DFT results

Compound	Symmetry	System	Theory	Result
Ti6GeSi2	P-62m	(10-10) surface, 11.9 Å film	DFT (r2SCAN)	surface energy 2.5 J/m²
SrMgNiGa	R3m	-	DFT (r2SCAN)	density of states within about 0.2 eV of the Fermi level 0.510 states/eV per atom; mean Fermi velocity 5.386 10⁵ m/s